First-principles data

HSE06 ΔSCF on r2SCAN+rVV10 geometries gives an O atom (in C9H21O3Ti; bonded to C and Ti; accepting an H bond from O; one of 3 alike) of the adsorbed product of the step O-H* + Ti(OiPr)4 → O-Ti(OiPr)3* + iPrOH on hydroxylated β-Ga2O3(010), with 5.8 terminal OH and 5.8 bridging OH per nm² (coverage 0.73 per nm²) (remark: not checked against measurements; the product may have lower forms) a core-level O 1s binding-energy shift relative to O bonded to C and Ti in gaseous Ti(OiPr)4 of 0.11 eV.

rev-vdW-DF2 predicts that the splitting of SiH₃N(CH₃)₂* into N(CH₃)₂* and SiH₃* on the (010) face of NiSi terminated by nickel and silicon (b the shortest axis, c the longest) has a r(N···Si) of the scissile bond in the transition structure of 3.06 Å, a ν_imag of the transition state (magnitude, slab frozen) of 153 cm⁻¹, a Q_ads^TS (Bader, net) of -0.70 e and a zero-point energy contribution to the forward activation barrier of -0.05 eV.

r2SCAN+rVV10 with HSE06 band edges + a hydrogenic model with r2SCAN's band mass predicts that Ag on Ge's site in alpha-GeSe (Pnma) (remark: less sure for a partly filled d or f shell; this method missed its lab check) has a transition level ε(0/1−) measured from the VBM of 0.04 eV and a transition level ε(0/1−) measured down from the CBM of 1.31 eV.

HSE06 on r2SCAN geometries predicts that a Ga atom (bonded to 5 O; 3.63 Å from the defect) at an O vacancy holding one H (charge -1; as H on metal; the missing O was bonded to 2 Ga and 1 Zn; nearest metals Ga at 1.4 Å, Ga at 1.8 Å, Zn at 2.8 Å, Ga at 3.2 Å and Ga at 3.3 Å) in amorphous Ga-Zn oxide (Ga:Zn = 5:1) (remark: such values missed their lab check; a learned potential made the glass; metals trap two of the electrons) has a ⁷¹Ga quadrupolar coupling constant C_Q of 14.5 MHz.